| formula | system | functional | result |
|---|---|---|---|
| gaseous GaMe2(CH2Ph)⁻ | doublet, anion of: (benzyl)dimethylgallium | ωB97X-D3(BJ) | shortest center-to-ligand Ga-C distance 2.030 angstrom; maximum Ga–C distance (central atom to ligand) 2.080 angstrom; smallest angle subtended at gallium by two bonded carbon atoms 109 °; largest angle subtended at Ga by two C atoms 111 ° |
| gaseous GaMe3(CO) | name: carbonyltrimethylgallium | ωB97X-D3(BJ) | shortest center-to-ligand Ga-C distance 1.980 angstrom; maximum Ga–C distance (central atom to ligand) 2.538 angstrom; smallest angle subtended at gallium by two bonded carbon atoms 94 °; largest angle subtended at Ga by two C atoms 119 ° |
| gaseous GaMeEt⁺ | singlet, cation of: ethyl(methyl)gallium | ωB97X-D3(BJ) | shortest center-to-ligand Ga-C distance 1.908 angstrom; maximum Ga–C distance (central atom to ligand) 1.919 angstrom; C-Ga-C bond angle 179 ° |
| gaseous Ga(C5Me5)Me⁻ | singlet, rearranged, anion of: methyl(pentamethylcyclopentadienyl)gallium | ωB97X-D3(BJ) | minimum internuclear distance r_min(Ga–C) 2.114 angstrom |
| gaseous GaCp3 | - | PBE0-D3(BJ) | shortest Ga-C distance, centre to ligand 2.022 angstrom; longest Ga–C coordination distance at the Ga center 3.284 angstrom; partial charge on the central Ga from IAO population analysis 0.90 e; net Bader charge on the Ga center 1.29 e |
| gaseous Ga(allyl)2⁺ | singlet, cation of: bis(allyl)gallium | ωB97X-D3(BJ) | shortest center-to-ligand Ga-C distance 1.919 angstrom; maximum Ga–C distance (central atom to ligand) 2.743 angstrom; allyl-Ga-allyl angle 120 degrees |
| gaseous GaMe3(NHMe2)⁺ | doublet, cation of: (dimethylamine)trimethylgallium | ωB97X-D3(BJ) | shortest center-to-ligand Ga-C distance 1.947 angstrom; maximum Ga–C distance (central atom to ligand) 2.420 angstrom; interatomic distance d(Ga-N) 2.067 angstrom; smallest angle subtended at gallium by two bonded carbon atoms 97 °; largest angle subtended at Ga by two C atoms 140 °; C-Ga-N bond angle (min.) 98 ° |
| gaseous Ga(allyl)3⁺ | doublet, cation of: tris(allyl)gallium | ωB97X-D3(BJ) | shortest center-to-ligand Ga-C distance 1.955 angstrom; maximum Ga–C distance (central atom to ligand) 3.933 angstrom; smallest allyl-Ga-allyl angle 71 degrees; largest allyl-Ga-allyl angle 118 degrees |